Calculated properties

| Crystal | System | Theory | Remark | Result |
|---|---|---|---|---|
| W(CO)6 adsorption complex on an amorphous SiO2 surface carrying Si-CH3 groups (4.1 groups/nm²) | adsorbed as the whole molecule, 0.69 per square nanometre | rev-vdW-DF2//r2SCAN+rVV10 | not checked against measurements; one small patch, and a learned potential made the glass | adsorption energy (negative if bound) -0.46 eV |
| MoO2Cl2 adsorbed on H-terminated Ge(100)-(2×1) with one H per dimer atom | adsorbed as the whole molecule, 0.78 per square nanometre | HSE06-D3//r2SCAN+rVV10 | not checked against measurements; at best metastable, as a reacted form is lower in r2SCAN+rVV10 | adsorption energy (negative if bound) -0.68 eV |
| Si(nPr)(OMe)3 adsorbed on Mo(110), with half a layer of O in threefold hollows (2×1) | adsorbed as the whole molecule, 0.55 per square nanometre | rev-vdW-DF2 | not checked against measurements | adsorption energy (negative if bound) -1.48 eV |
| atomic Cl on H/Si(100)-(2×1) with a single H bonded to every dimer atom | at an adsorbate coverage of 0.85 per square nanometre | r2SCAN+rVV10 | not checked against measurements; a bond of the surface opens | adsorption energy (negative if bound) -2.06 eV; adsorption energy (against half a free Cl2 molecule) -0.75 eV |
| CH3I adsorbed on Ni(111) | - | optB88-vdW//rev-vdW-DF2 | the same calculation in rev-vdW-DF2 missed its lab check | adsorption energy (negative if bound) -0.96 eV; formation energy (against CH4(g), HI(g) and H2(g)) -0.33 eV |
| Al(CH3)2Cl/Al3Ti(110) (Al-terminated) | - | RPBE//rev-vdW-DF2 | the same calculation in rev-vdW-DF2 missed its lab check; an adsorbate has partly split; some starts fell apart, so it may be short-lived | adsorption energy (negative if bound) -0.18 eV; formation energy (against Al(s), CH4(g), HCl(g) and H2(g)) 0.07 eV |
| HCl on Ir(111) | - | RPBE//rev-vdW-DF2 | the same calculation in rev-vdW-DF2 missed its lab check | adsorption energy (negative if bound) 0.22 eV |
| adsorbed H2S on a bare β-Mo2N (001) surface | adsorbed as the whole molecule, 0.69 per square nanometre | RPBE | the same calculation in r2SCAN+rVV10 missed its lab check; the surface is metastable, as it has a lower form; at best metastable, as a reacted form is lower in r2SCAN+rVV10; a bond of the surface opens | adsorption energy (negative if bound) -0.45 eV |
| Al/Ir-terminated IrAl(110) with adsorbed AlCl | - | RPBE//rev-vdW-DF2 | the same calculation in rev-vdW-DF2 missed its lab check | adsorption energy (negative if bound) -2.98 eV; formation energy (against Al(s), HCl(g) and H2(g)) -2.64 eV |
| O2 adsorbate on a clean MgO(100) substrate | adsorbed as the whole molecule, 0.71 per square nanometre | ωB97M-V//r2SCAN+rVV10 | not checked against measurements | adsorption energy (negative if bound) -0.13 eV |
| iPrOH adsorbed on Si0.5Ge0.5(100), with OH on each dimer's Si and H on its Ge, on alternate sides of the row | adsorbed as the whole molecule, 0.82 per square nanometre | RPBE-D3//r2SCAN+rVV10 | not checked against measurements; one random arrangement of the alloy | adsorption energy (negative if bound) -0.68 eV |
| SiH2I2 on fluorinated m-ZrO2(-111), surface F density 18.0 × 10¹⁴ cm⁻² | adsorbed as the whole molecule, 0.75 per square nanometre | RPBE-D3//r2SCAN+rVV10 | not checked against measurements; the surface is metastable, as it has a lower form | adsorption energy (negative if bound) -0.44 eV |
| Al/Ni-terminated NiAl(110) with adsorbed CH4 | - | r2SCAN+rVV10//rev-vdW-DF2 | the same calculation in rev-vdW-DF2 missed its lab check | adsorption energy (negative if bound) -0.12 eV |
| AlMe3 adsorbed on hydroxylated monoclinic HfO2(-111), with 2.3 terminal OH, 2.3 bridging OH and 2.3 H2O per nm² | adsorbed as the whole molecule, 0.76 per square nanometre | RPA@PBEsol//r2SCAN+rVV10 | not checked against measurements; counts from the monomer, though the vapour can be largely dimers; a bond of the surface opens | adsorption energy (negative if bound) -1.35 eV |
| C6H6* on the Si-terminated hexagonal MoSi2(10-11) surface | - | rev-vdW-DF2 | this method missed its lab check | adsorption energy (negative if bound) -0.49 eV; formation energy (against CH4(g) and H2(g)) 5.87 eV |
| NF3 adsorbed on a bare CoSi2(111) slab with a Si-Co-Si surface trilayer | adsorbed as the whole molecule, 0.91 per square nanometre | vdW-DF2 | not checked against measurements; at best metastable, as a reacted form is lower in r2SCAN+rVV10 | adsorption energy (negative if bound) -0.17 eV |